Calculated properties

With AM05, we obtain for VNbC (P3m1) (remark: doubtful: it includes the strain energy of another functional's geometry) a ΔEf of -0.49 eV per atom.